* Li3Cu8 in P-1, (11-3) surface: r2SCAN meta-GGA γ_surf 1.3 J m-2
* monoclinic Y₂Br₃ in C2/m, #12: HSE06 hybrid DFT calculated band gap 1.2 eV
* monoclinic Ag₂Al₂Te₃S in C2, #5: the study of doping limits (r²SCAN+rVV10, against HSE06's band edges) upper limit of the Fermi level under n-type doping, measured down from the CBM 1.02 eV, p-type Fermi-level pinning energy above the valence-band maximum -0.03 eV
* (0 1 0)-oriented monoclinic Ni₂Mn₃O₈ surface in C2/m, #12: r²SCAN+U+rVV10 ionization potential (semilocal DFT) 5.80 eV, CBM depth below vacuum (semi-local functional) 3.96 eV
* monoclinic ordered In₁.₇₅Ga₀.₂₅O₃ in C2/c, #15: r2SCAN meta-GGA heat of formation -1.9 eV per atom
* orthorhombic Ge₂Te₂S in Fdd2, #43: r²SCAN+rVV10 calculated band gap 1.7 eV
* orthorhombic Y₄HfN₅ in Immm, #71: r2SCAN meta-GGA cell volume per atom 14 Å³ per atom
* La2Pd4Zn5 in Fmmm: r2SCAN meta-GGA calculated band gap 0.0 eV